{"formula": "silanol-terminated SiO2(101) in the α-cristobalite structure, αOH = 4.9 OH/nm² (single silanols only)", "case": "reaction O-SiH2I* + OH → O-SiH2(OH)* + I (ligand's substitution by a radical; following O-H* + SiH2I2 → O-SiH2I* + HI; the grafted Si is bonded to one O of the surface), lateral cell area of 1.63 nm²", "xc": "r2SCAN+rVV10", "remark": "not checked against measurements; no saddle was found; the products apart lie too high, without the free I atom's spin-orbit coupling", "energetic span δE, max(Ej − Ei) with state j after state i, desorption included [eV]": 0.24}
{"formula": "unsupported 6-cation-layer (111) slab cleaved from ferroelectric o-Hf0.5Zr0.5O2 (Pca21)", "case": "polarization along c, alternating Hf and Zr planes, 1×2 surface cell, 2 × (OH⁻ on +P, H⁺ on −P), 2 Y on Hf sites and 1 O vacancy per 91 Å² cell, dopants in the surface cation layer on the +P side", "xc": "r2SCAN on r2SCAN+rVV10 geometries", "remark": "not checked against measurements; includes a lasting rearrangement of the host", "dopant solution energy (bixbyite Y2O3 consumed, monoclinic HfO2 formed) [eV per Y]": -1.046}
{"formula": "HfO2(-111) (monoclinic, hydroxylated, 2.3 terminal OH + 2.3 bridging OH + 2.3 H2O per nm²)", "case": "surface Hf atom (bonded to 6 O, and to O of the adsorbate; 1.9 Å below the adsorbate-free surface's top heavy atom) beside the adsorbed product of the step O-H* + Ti(OiPr)4 → O-Ti(OiPr)3* + iPrOH, θ = 0.76 nm⁻²", "xc": "HSE06 ΔSCF on r2SCAN+rVV10 geometries", "remark": "its lab check passed, but had no case like this; the product may have lower forms; less sure for a transition metal in a compound", "Hf 4f7/2 BE shift from the substrate signal [eV]": 0.10}
{"formula": "MgZnO2, Pmc2₁ phase, with 6.25% of Zn replaced by Hf (1.3 × 10^21 cm^-3)", "case": "ordered alloy, neutral dopants in a periodic supercell, undoped r2SCAN lattice parameters, without SOC", "xc": "TASK on r2SCAN geometries", "remark": "not checked against measurements", "center of the conduction-band Hf d level relative to the valence band edge [eV]": 7.06, "minimum energy E_min of the Hf d-derived band in the CB (vs. VBM) [eV]": 6.55, "upper edge of the hafnium d resonance in the conduction band with respect to the valence-band maximum [eV]": 7.83, "occupied fraction of the conduction-band hafnium d level [%]": 0.0, "Hf site-projected character of the CB-resonant Hf d state [%]": 49}
{"formula": "Ti at the Ir/TaN coincidence phase boundary, (111) plane of Ir against the Ta-terminated (0001) plane of WC-type TaN", "case": "area per solute 1.02 nm², supercell with 16:13 surface cells, rotation angle 13.9°, in-plane strains in TaN of 2.7% and 2.7%", "xc": "r²SCAN", "remark": "not checked against measurements; an idealized interface, with no sites tried inside the TaN; the host has moments that may be an artifact; the conductor would break within itself first", "ΔE_seg (free surface) for a solute moving from a bulk Ir substitutional site onto the Ir fracture surface, negative if bound [eV]": -0.27}
{"formula": "ordered In0.25Al0.75P", "sg": "P-43m", "case": "Ce substitutional on Al (Ce_Al), atomically ordered alloy, each species in equilibrium with its pure elemental phase", "xc": "r2SCAN with HSE06 band edges", "remark": "not checked against measurements", "formation energy (EF = Eg/2) [eV]": 0.34, "most stable charge state with the Fermi level at midgap [e]": 0.00}
{"formula": "CdTe", "case": "complex of a Cl substitutional on Te and a vacancy on the Cd sublattice (Cl_Te–V_Cd), charge state -1, C_3v symmetry", "xc": "PBEsol at r2SCAN's lattice", "average Cl–Cd bond length (3 bonds of the defect Cl, 64-site supercell, single k-point) [angstrom]": 2.761}
{"formula": "alpha-BeO", "case": "K substitutional on Be (K_Be)", "xc": "r2SCAN with HSE06 band edges", "remark": "a further charge may be stable; this method missed its lab check", "highest stable charge state [e]": 0.00, "lower limit of the stable charge states [e]": -1}
{"formula": "hexagonal La2O3", "case": "complex of a Hf substitutional on La and an O self-interstitial (Hf_La–O_i), charge 0, spin 1/2, about Cs symmetry, nucleus: O with 1 O at 2.13 Å and 5 La at 2.42 to 2.97 Å, with the most spin", "xc": "HSE06", "remark": "this charge is never the stable one", "isotropic part of the ¹⁷O hyperfine tensor [MHz]": -102, "electron–nuclear dipolar coupling constant T for ¹⁷O (A∥ = A_iso + 2T) [MHz]": -76.8, "¹⁷O quadrupolar coupling constant CQ [MHz]": -7.85, "EFG asymmetry parameter η": 0.11, "Voronoi spin population of the atom [electrons]": 0.494, "spin-up minus spin-down s occupation in the atom's PAW sphere [electrons]": 0.016}
{"formula": "the reaction CH3CH2OH* → CH3CHOH* + H* on Ru(0001) precovered with 9.8 CO per nm²", "case": "1.02 nm² cell", "xc": "harmonic transition-state theory on r2SCAN+rVV10//rev-vdW-DF2", "remark": "the same calculation in rev-vdW-DF2 missed its lab check on clean surfaces' barriers; the barrier may be too high, as the path starts above the reactants' lowest state; any barrier to entering the layer is left out", "log₁₀ of the reaction probability per gas-surface collision at 300 °C, without blocking by the layer": -4.7}
{"formula": "cubic Y2O3", "case": "complex of a N substitutional on O and a vacancy on the O sublattice (N_O–V_O), charge 0, spin 1/2, about C1 symmetry, nucleus: Y with 4 O at 2.19 to 2.38 Å and 1 N at 2.20 Å, 3.71 Å from the atom with the most spin", "xc": "PBEsol on HSE06 geometries", "Voronoi spin population of the atom [electrons]": 0.114}
{"formula": "bare (110) surface of GaAs", "case": "etch step *GaF + F2(g) → *GaF-F + F (on 1 As), where F is shared with Ga (F2 splitting its F-F bond; once the site has reacted with 1 F2), 1.35 nm² slab model", "xc": "r2SCAN+rVV10", "remark": "the molecule first splits at other atoms; the saddle covers only a later part of the step", "Ga-F distance at the transition state (a bond that the reaction forms) [Å]": 2.40, "TS bond distance of the F–F bond cleaved in the reaction [angstrom]": 2.75}
{"formula": "h-BN-like AlN with 6.25% Si and 2.08% compensating vacancies on the cation sublattice, constrained to be planar", "case": "pinned to the wurtzite polymorph's (0001) surface mesh, biaxial in-plane strain of -2%, cation disorder from a single Al44Si3N48 SQS", "xc": "r2SCAN+rVV10", "average Bader charge per Al atom [e]": 2.52, "average Bader charge per Si atom [e]": 3.21, "average Bader charge per N atom [e]": -2.52}
{"formula": "otherwise H-covered 4H-SiC(000-1) with bilayer steps", "case": "reaction SiF4(g) → SiF3* + F* (dissociative adsorption; SiF3 goes to the Si atom and F to the C atom) at an atom of a step's edge and the lower terrace's nearest (bare Si and bare C), 2.62 nm² cell", "xc": "transition-state theory on rev-vdW-DF2//r2SCAN+rVV10", "remark": "r2SCAN+rVV10 missed its lab check on barriers; a barrierless path may exist; a lower path may exist", "log10 r (r in s⁻¹ per free site), from the gas phase at 1 Torr and 1100 °C": 0.9, "log10 r (r in s⁻¹ per free site), from the gas phase at 1 Torr and 1350 °C": 1.3, "log10 r (r in s⁻¹ per free site), from the gas phase at 1 Torr and 1600 °C": 1.6}
{"formula": "interstitial In near the interface of amorphous Al2O3 on amorphous InGaZn4O7", "case": "6.4 Å into the amorphous InGaZn4O7 from interface 1, bonded to 5 O at charge +3", "xc": "HISS", "remark": "one site in one model; shallow levels aren't counted; includes a wider rearrangement of the stack; the defect moves or rebonds away from this site", "stable defect charge from VBM to CBM of amorphous InGaZn4O7 [e]": 3}
{"formula": "MgSiO3 with an amorphous structure", "case": "one Kr atom, at one cell's bottleneck, in a ring of 3 Mg, 2 Si and 5 O atoms, centred 1.49 Å from the nearest atom of the undisturbed glass, closest contact Kr to O 2.55 Å, at the transition state", "xc": "r2SCAN+rVV10", "remark": "a learned potential made the glass; bonds of the glass change; one of the path's saddles is unconfirmed, so the barrier may be too low; a lower path may be missing", "QTAIM charge of Kr [e]": -0.04, "max. atomic displ. (host atoms) [angstrom]": 1.59, "strain energy of the glass network [eV]": 1.91, "residual strain energy after gas removal [eV]": 0.16}
{"formula": "Al", "sg": "Fm-3m", "case": "substitutional Sb (Sb_Al)", "xc": "optB86b-vdW on r2SCAN geometries", "remark": "not checked against measurements", "solution energy of Sb relative to bulk Sb [eV]": 1.14}
{"formula": "F/a-Al2O3 at 7.2 F atoms nm⁻²", "case": "F atom (bonded to 2 Al of the surface; F-surface Al 1.90 to 1.91 Å) of reacted F2 (split into 2 × F (on Al)), θ = 0.90 nm⁻²", "xc": "HSE06 ΔSCF on r2SCAN+rVV10 geometries", "remark": "not checked against measurements; one small patch, and a learned potential made the glass; the surface is metastable, as it has a lower form; other products may be lower", "chemical shift ΔEb of the fluorine 1s binding energy relative to fluorine bonded to fluorine in F2 vapour [eV]": -5.12}
{"formula": "gaseous W(CO)5(thf)⁺", "case": "doublet, cation of: pentacarbonyl(tetrahydrofuran)tungsten", "xc": "ωB97X-D3(BJ)", "W Hirshfeld charge [e]": 0.17, "minimum Hirshfeld fragment charge of one carbonyl ligand [e]": 0.07, "most positive Hirshfeld charge on a single CO ligand [e]": 0.10, "HPA charge on the THF ligand [e]": 0.38, "Hirshfeld spin density on W": 0.60, "lowest CO ligand spin population (Hirshfeld)": 0.05}
{"formula": "Ir(100) slab carrying adsorbed Ir(cyclo[CCHCHCHCH])", "xc": "rev-vdW-DF2", "remark": "an adsorbate's ring lies on the surface, and has nearly left its metal", "shortest adsorbate-surface Ir-Ir bond length [angstrom]": 2.48, "shortest C-Ir distance (adsorbate C, surface Ir) [angstrom]": 2.14, "Ir–C bond distance in the adsorbate [angstrom]": 1.95, "max. C-C bond length (adsorbate) [angstrom]": 1.50}
{"formula": "Hf on W's site in amorphous Ta40W35Si25", "case": "mean over sites", "xc": "r²SCAN", "remark": "a learned potential made the glass", "QB(Hf) [e]": 1.16, "volume enclosed by the zero-flux surfaces around Hf [Å³]": 13.8, "magnetic moment of Hf [μ_B]": 0, "shortest interatomic distance from Hf [angstrom]": 2.55}
{"formula": "Si(111) with one Cl on each top Si atom", "case": "etch step Cl(g) → Cl (on the site's own Si), with the surface's Si-Si and Si-Si (the named bond) parted, and Si-Cl formed (the first reaction of Cl• near the Si-Si back bond of (*Si)2SiCl2; once the site has reacted with 1 Cl2), A = 1.15 nm² per surface cell", "xc": "transition-state theory on r2SCAN+rVV10", "remark": "this method missed its lab check on barriers; an adsorbed atom starts beneath the surface; another bond may react more easily; includes the strain of a crowded layer; semilocal DFT tends to lower or remove radicals' barriers", "base-10 logarithm of the forward rate constant in s⁻¹ at 25 °C, with the adsorbed state as the initial state": 7.4, "base-10 logarithm of the forward rate constant in s⁻¹ at 250 °C, with the adsorbed state as the initial state": 9.4, "base-10 logarithm of the forward rate constant in s⁻¹ at 600 °C, with the adsorbed state as the initial state": 10.5}
{"formula": "C", "sg": "Fd-3m", "case": "O substituting for C at an intrinsic stacking fault (ISF) on (111), charge state 0", "xc": "r2SCAN (VASP)", "Bader charge on O at the site closest to the fault plane [e]": -1.1, "minimum O–C separation for the site nearest the fault plane [angstrom]": 1.429, "off-center displacement of O at the site closest to the fault plane [angstrom]": 0.33, "QTAIM charge of O at a site remote from the fault [e]": -0.9, "shortest O–C bond length far from the fault [angstrom]": 1.470, "off-center displacement of O far from the fault [angstrom]": 0.28}
{"formula": "alpha-MoO3", "case": "Se substitutional on O (Se_O), Wyckoff 4c, CN = 1 (Mo), d_avg = 1.67 Å", "xc": "G0W0@r2SCAN + r2SCAN+rVV10 relaxation energies", "remark": "the host's gap is unsure; not converged with the cell's size; not checked against measurements", "(2+/4+) thermodynamic transition level above the valence band edge [eV]": 1.56, "(0/2+) thermodynamic transition level above the valence band edge [eV]": 1.99}